compound	space group	theory	result
NiMnTi2O6	R3, #146	HSE06 fit to orders, Monte Carlo	Curie point from an HSE06 fit to magnetic orderings 49 K
HfMn3Co4(310) surface	Im-3m, #229	r²SCAN	surface formation energy 2.3 J/m^2